DFT results

| compound | system | theory | remark | E_form (ref. CH4(g), H2O(g), H2(g)) [eV] |
|---|---|---|---|---|
| CHOH adsorbate on Ru(0001) with a preadsorbed Me-amd density of 3.1 nm⁻² | 1.59 nm² cell, Me-amd: N,N'-dimethylacetamidinate | optB88-vdW//rev-vdW-DF2 | the same calculation in rev-vdW-DF2 missed its lab check on clean surfaces; an adsorbed state may be short-lived | 1.47 |